Computed values

crystal & space group & case & method & remark & result & measured \\
\hline
TaW2MoS8 & No. 25 & +0.8% [100] uniaxial strain & DFT-PBEsol & - & D(E) averaged from about 0.4 eV below to about 0.4 eV above E_F 0.216 states/eV per atom & - \\
HfTi2MoN4 & No. 156 & at 4.5 GPa & MACE-MPA-0 (machine-learned potential) & - & V/N 10 Å³/atom & - \\
CuAu-ordered InGaP2 & P-4m2 & - & GFN1-xTB (tight binding) & - & V/N 24 Å³/atom & - \\
1T-HfSe2 & P-3m1 & - & vdW-DF-cx & - & Voigt–Reuss–Hill shear modulus 29.45 GPa; isotropic Young's modulus in the Voigt–Reuss–Hill (VRH) scheme 70.21 GPa; elastic stiffness c11 124.6 GPa; elastic stiffness c12 25.16 GPa; elastic stiffness c13 9.89 GPa & - \\
BaPbZrNbO6 & No. 99 & at 5 GPa & DFT-r2SCAN & - & V/N 14 Å³/atom & - \\
ReRu3 & No. 194 & - & DFT-PBE & - & calculated bandgap 0.0 eV & - \\
Mg4SeTe3 & No. 115 & (100) biaxial strain, ε = -0.75% & MACE-MPA-0 (machine-learned potential) & without LO-TO splitting & highest optical phonon frequency at Γ 275 1/cm & - \\
tin (Sn) & No. 221 & at 0.5 GPa & DFT-r2SCAN & - & calculated bandgap 0.0 eV & Sn (α (gray tin)) at ambient pressure: band gap = 0.0 eV \\
InAlN2 & P3m1 & +1.5% biaxial strain in the (0001) plane & GW (G₀W₀@PBE) & - & calculated bandgap 2.1 eV & Al0.5In0.5N (alloy, wurtzite, P63mc): optical gap = 2.56 eV (film, sputtered on sapphire, degenerate n-type 10^20-10^21 cm-3, Burstein-Moss shifted) \\
SnSi4C5 & No. 160 & - & DFT-PBE & - & conduction-band effective mass 0.30 m_e & - \\
Ga5Al2SbAs6 & No. 160 & at 4 GPa & DFT-PBEsol & - & V/N 22 Å³/atom & - \\
Cs4GaNbBr12 & R-3m & +1% uniaxial strain along [1-100] & DFT-PBE & - & energy difference ΔE with respect to the unstrained lattice 0.078 meV/atom; σ (uniaxial, tension positive) 0.086 GPa & - \\
InGaPAs & No. 156 & (0001) biaxial strain, ε = +3% & r2SCAN+D3(BJ) & - & energy difference ΔE with respect to the unstrained lattice 19.46 meV/atom; ⟨σ_∥⟩ (tension positive) 4.189 GPa & - \\
PdNiSi4 & No. 166 & - & DFT-PBE & - & D(E) averaged from about 0.4 eV below to about 0.4 eV above E_F 0.295 states/eV per atom & - \\
Al3PAs2 & No. 156 & (0001) plane strained biaxially by +1.5%, remaining dimensions unchanged & PBE+D3(BJ) & - & energy difference ΔE with respect to the unstrained lattice 5.744 meV/atom; ⟨σ_∥⟩ (tension positive) 2.699 GPa & - \\
Pd6Ge2Si & No. 174 & (0001) biaxial strain, ε = -3.6% & DFT-r2SCAN & - & calculated bandgap 0.0 eV & - \\